DFT results

| Formula | Space group | Case | Method | Remark | Result |
|---|---|---|---|---|---|
| HfZrO4 | Pc | C on O's site, on the O site with 2 Hf + 2 Zr neighbours at a mean 2.19 Å, net spin 0 μB at charge +2 and 1 μB at charge +1, in a metastable form at charge +2 | DD-r2SCAN | one charge is never the lowest (negative U); such values missed their lab check | FWHM at 0 K of the luminescence from electron capture by a centre of charge +2 0.56 eV |
| monoclinic HfO₂ | - | vacancy–N defect pair (v_O–N_O), 4-fold Hf-coordinated O site (mean distance 2.20 Å) and 3-fold Hf-coordinated O site (mean distance 2.08 Å), total magnetic moment 0 μB for q = +1 and 1 μB for q = 0 | r²SCAN | the host also self-traps holes; such values missed their lab check | spectral width of the emission at T = 0 K (h⁺ capture, initial q = 0) 0.49 eV |
| 4H-SiC | - | C–P defect pair (Cᵢ–P_C), h configuration on the C sublattice, M(q = 0) = 1 μ_B, M(q = -1) = 0 μ_B | r²SCAN | such values missed their lab check | spectral width of the emission at T = 0 K (h⁺ capture, initial q = -1) 0.40 eV |
| AlN | - | Hf replacing Al, total magnetic moment 1 μB for q = 0 and 2 μB for q = -1 | r²SCAN | the spin is unsure; such values missed their lab check | spectral width of the emission at T = 0 K (h⁺ capture, initial q = -1) 0.52 eV |
| rutile GeO₂ | - | Au replacing Ge, total magnetic moment 1 μB for q = 0 and 2 μB for q = -1 | HSE | such values missed their lab check | spectral width of the emission at T = 0 K (h⁺ capture, initial q = -1) 0.65 eV |
| wurtzite GaN | P63mc | Zn on Ga's site next to a vacancy of Ga, net spin 1 μB at charge +1 and 0 μB at charge 0 | DD-r2SCAN | the same atoms are lower as another defect; such values missed their lab check | FWHM at 0 K of the luminescence from electron capture by a centre of charge +1 0.43 eV |
| corundum (Al₂O₃) | - | vacancy–Ge defect pair (v_O–Ge_Al), net magnetization 0 μB (q = +3), 1 μB (q = +2), metastable geometry for q = +2 | HSE | one charge is never the lowest (negative U); the pair isn't bound at some charges; such values missed their lab check | FWHM at 0 K of the luminescence from electron capture by a centre of charge +3 0.73 eV; spectral width of the emission at T = 0 K (h⁺ capture, initial q = +2) 0.74 eV |
| GaSb | - | Sb-on-Ga antisite defect, total magnetic moment 0 μB for q = +2 and 1 μB for q = +1 | HISS | such values missed their lab check | FWHM at 0 K of the luminescence from electron capture by a centre of charge +2 0.09 eV; spectral width of the emission at T = 0 K (h⁺ capture, initial q = +1) 0.09 eV |
| InP | - | Tc replacing In, total magnetic moment 2 μB for q = +2 and 1 μB for q = +1 | DD-r2SCAN | such values missed their lab check | FWHM at 0 K of the luminescence from electron capture by a centre of charge +2 0.12 eV |
| GaAs | - | vacancy–C defect pair (v_Ga–C_As), total magnetic moment 2 μB for q = -2 and 1 μB for q = -3 | HISS | the pair isn't bound at some charges; such values missed their lab check | FWHM at 0 K of the luminescence from electron capture by a centre of charge -2 0.18 eV; spectral width of the emission at T = 0 K (h⁺ capture, initial q = -3) 0.09 eV |
| cubic In₂O₃ | - | Te replacing O, net magnetization 1 μB (q = +3), 0 μB (q = +2), metastable geometry for q = +2 | DD-r2SCAN | it has rearranged away from the named sites; one charge is never the lowest (negative U); the host also self-traps holes; such values missed their lab check | spectral width of the emission at T = 0 K (h⁺ capture, initial q = +2) 0.40 eV |
| cubic diamond (C) | - | vacancy–Be defect pair (v_C–Be_C), total magnetic moment 1 μB for q = -1 and 2 μB for q = -2 | DD-r2SCAN | such values missed their lab check | FWHM at 0 K of the luminescence from electron capture by a centre of charge -1 0.26 eV; spectral width of the emission at T = 0 K (h⁺ capture, initial q = -2) 0.06 eV |